First-principles data

| Compound | Symmetry | System | Theory | Result |
|---|---|---|---|---|
| Au4Mo5O17 | P-1 | no spin | HSE06 | formation energy per atom -1.34 eV/atom |
| ordered Hg<sub>0.2</sub>Cd<sub>0.8</sub>Se | R3m, #160 | - | strained cells' levels (r²SCAN, without spin-orbit coupling) | hole deformation potential 2.3 eV |